{"formula": "In2TeSe2", "sg": "I41md, no. 109", "xc": "r2SCAN+SOC", "undoped conductivity over relaxation time (a, 900 K) [×10¹⁸ per Ω m s]": 0.00018, "undoped conductivity over relaxation time (c, 900 K) [×10¹⁸ per Ω m s]": 0.00017}
{"formula": "uranium vanadium selenide UVSe3", "sg": "Pnma, no. 62", "case": "300 K", "xc": "r2SCAN", "lattice thermal conductivity (a) [W/(m K)]": 2.4, "lattice thermal conductivity (b) [W/(m K)]": 1.8, "lattice thermal conductivity (c) [W/(m K)]": 1.5}
{"formula": "Zr(SO4)2", "sg": "Pnma", "xc": "r2SCAN", "remark": "without LO-TO splitting", "top optical phonon [cm⁻¹]": 1357}
{"formula": "defect chalcopyrite HgGa2Se4", "sg": "I-4, no. 82", "case": "600 K", "xc": "r2SCAN+rVV10", "cubic forces at classical thermal displacements percent of harmonic": 28, "four phonon percent of heat carrying phonons scattering": 25, "tunnelling percent of conductivity": 10}
{"formula": "SrCoTeO5", "sg": "C2/c, no. 15", "xc": "r2SCAN+U and HSE06", "electronic permittivity": 3.58, "ionic permittivity": 7.79, "refractive index": 1.89, "birefringence": 0.060, "reflectance below the gap": 0.095, "electronic polarisability [Å³ per formula unit]": 12.0}
{"formula": "anticotunnite Rb2S", "xc": "r2SCAN and r2SCAN+rVV10", "electronic permittivity": 3.32, "ionic permittivity": 4.63, "refractive index": 1.82, "birefringence": 0.015, "reflectance below the gap": 0.085, "electronic polarisability [Å³ per formula unit]": 10.6}
{"formula": "cesium sodium cerium chloride Cs2NaCeCl6", "sg": "Fm-3m, no. 225", "xc": "r2SCAN+U and HSE06", "remark": "has imaginary modes", "electronic permittivity": 2.58, "refractive index": 1.61, "birefringence": 0.000, "reflectance below the gap": 0.054, "electronic polarisability [Å³ per formula unit]": 27.1, "highest polar longitudinal frequency [cm-1]": 282}
{"formula": "half-Heusler TiRhSb", "sg": "F-43m", "case": "holes", "xc": "r2SCAN+SOC", "remark": "The undoped crystal's own electrons and holes change the coefficient by 10 μV/K or more up to 10¹⁹ per cm³ at 900 K, and the second set's often at heavier doping and lower temperature too. Those values hang on the gap, and on giving electrons and holes the same relaxation time", "highest power factor over relaxation time (with a coefficient of at least 100 microvolt per K, 300 K) [×10¹⁰ W/(m K² s)]": 14}
{"formula": "cobalt aluminum silicide Co3Al3Si", "sg": "R-3m, no. 166", "xc": "r2SCAN", "percent change of axes for 1 percent of volume (a)": 0.32, "percent change of axes for 1 percent of volume (c)": 0.37}
{"formula": "VOBr", "sg": "Pmmn, no. 59", "case": "300 K", "xc": "r2SCAN+U+rVV10", "frequency below which heat is carried (50%) [cm-1]": 68, "frequency below which heat is carried (90%) [cm-1]": 334}
{"formula": "copper nickel iron oxide CuNiFe4O8", "sg": "C2/m, no. 12", "xc": "r2SCAN+U", "rms displacement along one axis at 298 K (Cu) [Å]": 0.070, "rms displacement along one axis at 298 K (Ni) [Å]": 0.066, "rms displacement along one axis at 298 K (Fe) [Å]": 0.066, "rms displacement along one axis at 298 K (O) [Å]": 0.073}
{"formula": "Ti7VN8", "sg": "Fm-3m", "case": "V 2p core level, reference: vanadium, in space group 229", "xc": "r2SCAN", "binding energy from the Fermi level [eV]": 512.84, "binding energy shift [eV]": 0.74, "initial state part of the shift [eV]": 0.66, "screening part of the shift [eV]": 0.08}